DFT results

Q: What does PBEsol on r2SCAN+rVV10 geometries give for a freestanding (111)-oriented monoclinic ZrO2 (P21/c) thin film with a thickness of 5 cation layers (adsorbate: O as peroxide, atoms added per face per cell: 1, cell area: 49 Å²) (remark: not checked against measurements)?
A: The surface energy (mean of both faces, relative to the crystal and free O2 at 0 K) is 1.33 J/m², the energy relative to the bulk monoclinic (P21/c) phase and free O2 at 0 K is 410.8 meV per cation, the energy change from the bare film (per O added as a peroxide, taking up O2, negative if favorable) is 0.152 eV and the magnitude of the difference between its faces' vacuum levels is 0.00 eV.